First-principles data

r²SCAN run on KTlAgF6 (C2) finished: electron DOS mass mde = 10 mₑ, 300 K effective density of conduction-band states NC = 8.5e+20 cm^-3, gap to the next-higher conduction band in the same spin channel = 1.52 eV, spin splitting between the conduction band edges = 1.56 eV, mh* = 14 mₑ, hole DOS mass mdh = 9.1 mₑ
r2SCAN+rVV10 run on C16H14CaN2O4 (C2/c) finished: electron DOS mass mde = 8.3 mₑ, 300 K effective density of conduction-band states NC = 6.1e+20 cm^-3, splitting between the lowest and second-lowest conduction bands = 0.00 eV, mh* = 2.2 mₑ, hole DOS mass mdh = 2.8 mₑ, hole effective density of states (Nv) at 300 K = 1.2e+20 cm^-3
r²SCAN run on CaZnOS (Pnma) finished: electron DOS mass mde = 0.31 mₑ, 300 K effective density of conduction-band states NC = 4.4e+18 cm^-3, splitting between the lowest and second-lowest conduction bands = 0.99 eV, mh* = 0.67 mₑ, hole DOS mass mdh = 0.99 mₑ, hole effective density of states (Nv) at 300 K = 2.5e+19 cm^-3
r2SCAN+U run on CaCo2F8Zn (Cmmm) finished: electron DOS mass mde = 32 mₑ, 300 K effective density of conduction-band states NC = 4.6e+21 cm^-3, gap to the next-higher conduction band in the same spin channel = 0.08 eV, hole DOS mass mdh = 20 mₑ, hole effective density of states (Nv) at 300 K = 2.3e+21 cm^-3, energy separation to the next valence band of the same spin = 0.00 eV
r2SCAN+rVV10 run on Ba3AsP (Cmmm) finished: electron DOS mass mde = 0.37 mₑ, 300 K effective density of conduction-band states NC = 5.7e+18 cm^-3, splitting between the lowest and second-lowest conduction bands = 0.20 eV, mh* = 0.30 mₑ, hole DOS mass mdh = 0.44 mₑ, hole effective density of states (Nv) at 300 K = 7.4e+18 cm^-3
r2SCAN+rVV10 run on rubidium tetrathioarsenate (Rb3AsS4) (I-43m) finished: electron DOS mass mde = 0.85 mₑ, 300 K effective density of conduction-band states NC = 2e+19 cm^-3, splitting between the lowest and second-lowest conduction bands = 2.21 eV, mh* = 2.4 mₑ, hole DOS mass mdh = 4.4 mₑ, hole effective density of states (Nv) at 300 K = 2.3e+20 cm^-3
r2SCAN+U run on CeCl8CsCu2 (C2/m) finished: electron DOS mass mde = 4.6 mₑ, 300 K effective density of conduction-band states NC = 2.5e+20 cm^-3, gap to the next-higher conduction band in the same spin channel = 0.02 eV, hole DOS mass mdh = 21 mₑ, hole effective density of states (Nv) at 300 K = 2.4e+21 cm^-3, energy separation to the next valence band of the same spin = 0.69 eV
r2SCAN+rVV10 run on AgSe4Sn2Y (P2/m) finished: electron DOS mass mde = 0.72 mₑ, 300 K effective density of conduction-band states NC = 1.5e+19 cm^-3, splitting between the lowest and second-lowest conduction bands = 0.32 eV, mh* = 0.35 mₑ, hole DOS mass mdh = 0.85 mₑ, hole effective density of states (Nv) at 300 K = 2e+19 cm^-3
r²SCAN run on AgLi3Np2S6 (C2/m) finished: electron DOS mass mde = 12 mₑ, 300 K effective density of conduction-band states NC = 1.1e+21 cm^-3, gap to the next-higher conduction band in the same spin channel = 0.00 eV, mh* = 0.86 mₑ, hole DOS mass mdh = 1.5 mₑ, hole effective density of states (Nv) at 300 K = 4.6e+19 cm^-3
r²SCAN run on Ba3O5Rh (P4/mbm) finished: electron DOS mass mde = 2.8 mₑ, 300 K effective density of conduction-band states NC = 1.2e+20 cm^-3, gap to the next-higher conduction band in the same spin channel = 0.00 eV, spin splitting between the conduction band edges = 3.07 eV, mh* = 1.5 mₑ, hole DOS mass mdh = 4.6 mₑ
r2SCAN+rVV10 run on Cs3PuSc2Te6 (C2/m) finished: electron DOS mass mde = 11 mₑ, 300 K effective density of conduction-band states NC = 8.6e+20 cm^-3, gap to the next-higher conduction band in the same spin channel = 0.00 eV, mh* = 1.3 mₑ, hole DOS mass mdh = 1.4 mₑ, hole effective density of states (Nv) at 300 K = 4.1e+19 cm^-3
r2SCAN+U run on Co3CuF12Tl2 (P1) finished: electron DOS mass mde = 18 mₑ, 300 K effective density of conduction-band states NC = 1.9e+21 cm^-3, gap to the next-higher conduction band in the same spin channel = 0.05 eV, mh* = 4.3 mₑ, hole DOS mass mdh = 7.3 mₑ, hole effective density of states (Nv) at 300 K = 5e+20 cm^-3
r2SCAN+rVV10 run on Rb2SSe2V (C2/m) finished: electron DOS mass mde = 2.7 mₑ, 300 K effective density of conduction-band states NC = 1.1e+20 cm^-3, splitting between the lowest and second-lowest conduction bands = 0.47 eV, mh* = 4.4 mₑ, hole DOS mass mdh = 8.6 mₑ, hole effective density of states (Nv) at 300 K = 6.3e+20 cm^-3
r²SCAN run on YbTaO4 (P2/c) finished: electron DOS mass mde = 21 mₑ, 300 K effective density of conduction-band states NC = 2.5e+21 cm^-3, gap to the next-higher conduction band in the same spin channel = 0.00 eV, spin splitting between the conduction band edges = 3.37 eV, mh* = 6.7 mₑ, hole DOS mass mdh = 4.6 mₑ
r²SCAN run on F2LiO2V (P21/c) finished: electron DOS mass mde = 5.5 mₑ, 300 K effective density of conduction-band states NC = 3.2e+20 cm^-3, splitting between the lowest and second-lowest conduction bands = 0.00 eV, mh* = 3.8 mₑ, hole DOS mass mdh = 7.7 mₑ, hole effective density of states (Nv) at 300 K = 5.4e+20 cm^-3
r²SCAN run on Ba3NaO6Ta (R-3c) finished: electron DOS mass mde = 2.3 mₑ, 300 K effective density of conduction-band states NC = 8.6e+19 cm^-3, splitting between the lowest and second-lowest conduction bands = 0.44 eV, mh* = 4.8 mₑ, hole DOS mass mdh = 11 mₑ, hole effective density of states (Nv) at 300 K = 9.3e+20 cm^-3